DFT results

HSE06 hybrid DFT gives monoclinic NiSc2NpO8 (nickel scandium neptunium oxide) (C2/m) a calculated least direct gap of 2.13 eV.

HSE06 hybrid DFT gives trigonal Li2CeN2 (lithium cerium nitride) (P-3m1) a calculated least direct gap of 2.80 eV and a calculated band gap with spin-orbit coupling of 2.67 eV.

HSE06 hybrid DFT gives monoclinic ZnVO3F (P21/m) a calculated least direct gap of 4.13 eV and a calculated band gap with spin-orbit coupling of 4.04 eV.

GW (G₀W₀@r2SCAN) predicts that monoclinic Ba2Zr3O8 (barium zirconium oxide) (C2/m) has a calculated least direct gap of 6.38 eV, a quasiparticle weight at valence top of 0.77, a quasiparticle weight at conduction bottom of 0.81, a calculated band gap with spin-orbit coupling of 6.17 eV and a calculated least direct gap with spin-orbit coupling of 6.38 eV.

r2SCAN+rVV10 predicts that monoclinic Rb2Cu2HfSe4 (rubidium copper hafnium selenide) (C2/m) has a calculated least direct gap of 0.07 eV and a calculated band gap with spin-orbit coupling of 0.07 eV.

HSE06 hybrid DFT gives triclinic Cu2CoF8 (copper cobalt fluoride) (P-1) a calculated least direct gap of 0.77 eV.

r2SCAN+rVV10 predicts that orthorhombic CsMnScS3 (cesium manganese scandium sulfide) (Cmcm) has a calculated least direct gap of 1.74 eV.

r2SCAN+rVV10 predicts that monoclinic C7H10Cl2F6N3O4P3 (P21) has a calculated least direct gap of 5.88 eV.

HSE06 hybrid DFT predicts that rhombohedral CsK2Cu3As2 (cesium potassium copper arsenide) (R-3m) has a calculated least direct gap of 1.92 eV and a calculated band gap with spin-orbit coupling of 1.80 eV.

HSE06 hybrid DFT gives monoclinic K2Pb3Br8 (potassium lead bromide) (C2/m) a calculated least direct gap of 3.98 eV, a calculated band gap with spin-orbit coupling of 3.35 eV and a calculated least direct gap with spin-orbit coupling of 3.47 eV.

r2SCAN+rVV10 predicts that tetragonal RaSeS2 (P-421m) has a calculated least direct gap of 1.63 eV and a calculated band gap with spin-orbit coupling of 1.59 eV.

r2SCAN meta-GGA gives YSiBO5 (P31) a calculated least direct gap of 6.10 eV.

HSE06 hybrid DFT predicts that triclinic C10H8FeN4O2 (P-1) has a calculated least direct gap of 2.63 eV and a calculated band gap with spin-orbit coupling of 2.58 eV.

HSE06 hybrid DFT gives monoclinic Ca4Al2Si2O11 (C2) a calculated least direct gap of 6.57 eV and a calculated band gap with spin-orbit coupling of 6.57 eV.

r2SCAN+U+rVV10 gives monoclinic RbAgFeCl5 (rubidium silver iron chloride) (C2/c) a calculated least direct gap of 0.99 eV.

HSE06 hybrid DFT gives tetragonal Rb2TlNbCl6 (rubidium thallium niobium chloride) (I4/m) a calculated least direct gap of 1.75 eV.